Within r2SCAN, a silicon-for-nitrogen substitution (Si_N) in wurtzite GaN (charge 0, Cs but nearly C3v symmetry, local vibrational mode: the highest of 3, mainly a stretch of Ga-Si, in a phonon gap) is found to have a share of the mode's kinetic energy (on the defect's Si) of 0.69, a share of the mode's kinetic energy (on a Ga 2.21 Å from the defect's Si) of 0.14, a share of the mode's kinetic energy (on a Ga 2.22 Å from the defect's Si) of 0.05, a share of the mode's kinetic energy (on a Ga 2.23 Å from the defect's Si) of 0.02 and an angle of the motion from the c axis (for the defect's Si) of 18 degrees.
Within PBEsol on rescaled r2SCAN geometries, O bound to the Si vacancy in RuSi (Pm-3m, cubic) (O coordinated by 1 Si, vacancy formation energy included, O referenced to gas-phase O2 and removed Si to elemental Si) (remark: not checked against measurements) is found to have a solution energy (without zero-point energy) of 1.54 eV and a solution energy (with zero-point energy from r2SCAN) of 1.58 eV.
Within optB88-vdW//rev-vdW-DF2, Ta(NH2)Cl3* dissociation to Ta(NH)Cl3* + H* over ε-TaN(10-11) with N termination (remark: the same calculation in rev-vdW-DF2 missed its lab check; the saddle is mainly another motion than the bond's breaking; further bonds break past the saddle) is found to have an activation barrier from the adsorbed reactant of 0.92 eV.
an N dangling bond bonded to two Si, close to the interface of Si3N4 on (001) Si (1.6 Å into the amorphous Si3N4 from interface 2, total charge +1, reaction: N-H → bare N + H in a nearby bond) was studied in HSE06 (remark: one path at one site in one model; the atom ends bonded to another, not bare; a carrier stays in the bands, so the reacting atoms have another charge; not checked against measurements), where its reverse barrier equals 1.16 eV and its reaction energy (final less initial state) equals 2.10 eV.
near-interface oxygen vacancy in a-SiO2/a-InGaZnO4, structural model 2 (1.3 Å into the amorphous InGaZnO4 from interface 2, total charge +2, reaction: H in the O vacancy + H on a nearby anion → the vacancy + H2) was studied in r2SCAN (remark: one path at one site in one model; not checked against measurements), where its reverse barrier equals 0.17 eV.
the gas-phase dissociative electron attachment e⁻ + GaCpMe → GaCp + CH3⁻ was studied in ωB97M-V//ωB97X-D3(BJ) (remark: not checked against measurements), where its thermochemical threshold energy at 0 K equals 0.18 eV.
Within HSE06, vanadium (V, which isn't a vacancy) on C's site in 3C-SiC (F-43m) (remark: less sure for a partly filled d or f shell; this method missed its lab check) is found to have a transition level above valence band (+3/+2) of 0.66 eV, a transition level below conduction band (+3/+2) of 1.56 eV, a transition level above valence band (+2/+1) of 1.25 eV, a transition level below conduction band (+2/+1) of 0.98 eV, a transition level above valence band (+1/0) of 1.79 eV and a transition level below conduction band (+1/0) of 0.43 eV.
CH3F(a) → CH3(a) + F(a) on the Si-terminated (111) face of TiSi2, Strukturbericht C54 was studied in rev-vdW-DF2 (remark: not checked against measurements), where its reaction energy (each species adsorbed separately) equals -1.77 eV.